Mg3SSe2 (space group Cc); DFT-r2SCAN; electron band mass: 0.23 m_e
RbNa$_{2}$SbO$_{4}$ (space group I$\bar{4}$2m); r2SCAN+D3(BJ)-ATM; electron band mass: 0.46 m_e
Pb$_{8}$Cd$_{2}$TeS$_{3}$Se$_{6}$ (space group Pm); DFT-r2SCAN; electron band mass: 0.23 m_e
orthorhombic RbSrCl₃ (space group Pnma); DFT-PBEsol; electron band mass: 0.41 m_e
Sn$_{4}$SSe$_{7}$ (space group Cm); r2SCAN-L (remark: doubtful); electron band mass: 0.36 m_e
Rb2CaZn2Se4 (space group C2/m); HISS; electron band mass: 0.24 m_e
Hg$_{2}$Al$_{7}$InSb$_{8}$Te$_{2}$ (space group Pm); DFT-r2SCAN; electron band mass: 0.08 m_e
Ba$_{2}$SrCaS$_{4}$ (space group P2/m); r2SCAN-L (remark: doubtful); electron band mass: 0.47 m_e
Ba$_{4}$TeSe$_{3}$ (space group Im$\bar{3}$m); DFT-PBEsol; electron band mass: 0.27 m_e
Lu$_{4}$C$_{3}$ (space group I$\bar{4}$3d); r2SCAN-L; electron band mass: 0.21 m_e
Ba4Te3Se (space group Im-3m); DFT (LDA); electron band mass: 0.20 m_e
Al$_{4}$SnGeTe$_{2}$ (space group I$\bar{4}$); DFT-r2SCAN; electron band mass: 0.22 m_e
molybdenum(IV) telluride (space group P$\bar{6}$m2); DFT-PBEsol (remark: doubtful); electron band mass: 0.61 m_e
Ag$_{2}$HgGeTeS$_{3}$ (space group P1); DFT-r2SCAN; electron band mass: 0.12 m_e
Sr2ZrPbO6 (space group R3); DFT-HSE06; electron band mass: 0.46 m_e
GaAlSb$_{2}$ (space group I$\bar{4}$2d); DFT (LDA); electron band mass: 0.04 m_e
SnPtSe4 (space group C2/m), sheet, 2 layers; optB88-vdW; electron band mass: 0.50 m_e
oxovanadium(V) phosphate (space group P4/nmm), nanosheet, thickness of 2 layers; rVV10; electron band mass: 2.12 m_e
LiTlHgTe$_{2}$ (space group C2/m); DFT-r2SCAN; electron band mass: 0.21 m_e
BaHfAsPO$_{8}$ (space group Cm); mBEEF (remark: doubtful); electron band mass: 1.65 m_e
Zn$_{2}$Ge$_{3}$O$_{8}$ (space group C2/m); DFT-PBEsol; electron band mass: 0.26 m_e
Ga$_{2}$BAs$_{2}$Sb (space group Imm2); DFT-r2SCAN; electron band mass: 0.18 m_e
KLuO$_{2}$ (space group P6$_{3}$/mmc); optPBE-vdW; electron band mass: 0.41 m_e
rhombohedral ZrTiHfS₃Se₃ (space group R3); r2SCAN+D3(BJ); electron band mass: 0.66 m_e
NaCaCoH$_{6}$ (space group F$\bar{4}$3m); r2SCAN+rVV10; electron band mass: 0.71 m_e
CsTaSBr$_{4}$ (space group C2); DFT-PBEsol; electron band mass: 1.23 m_e
GaAlS$_{3}$ (space group Pnma); DFT (LDA); electron band mass: 0.49 m_e
Tl$_{2}$S$_{2}$Te (space group Cmc2$_{1}$); DFT (LDA) (remark: doubtful: the gap is so narrow that the bands may be inverted); electron band mass: 0.23 m_e
InGaSe2 (space group Imm2); rev-vdW-DF2; electron band mass: 0.07 m_e
Sb$_{2}$Ge$_{2}$O$_{7}$ (space group C2/m); DFT-PBEsol; electron band mass: 0.43 m_e
Y2NbVO8 (space group I-4m2); DFT-HSE06; electron band mass: 1.27 m_e
perovskite caesium calcium hydride; HSEsol; electron band mass: 0.42 m_e